We ran HSEsol on K8Ba8Nb7ReS32 (Pm, no. 6) (non-spin-polarized) and found that its calculated energy gap is 0.6 eV.